Computed values

grain boundary diffusion of Au along the Σ5 (310)[001] symmetric tilt grain boundary in fcc Rh was studied in RPBE (remark: the same calculation in r2SCAN missed its lab check), where its migration energy of the substitutional gold–rhodium vacancy complex along [001] equals 1.26 eV and its migration energy of the substitutional gold–rhodium vacancy complex along [1-30] equals 1.24 eV. gold interfacial diffusion at the coincidence-lattice interface of Rh(111) against Al-terminated Al2O3(0001) in its α phase (matched at 3:1 surface cells, rotated by 30°, Al2O3 strained by -2.2% and -2.2%) was studied in GGA-PBEsol (remark: the same calculation in r2SCAN missed its lab check; an idealized interface; the cell's two interfaces act on each other across the thin layer), where its migration energy of the substitutional gold–rhodium vacancy complex along [-101] equals 1.85 eV and its migration energy of the substitutional gold–rhodium vacancy complex along [1-21] equals 1.85 eV.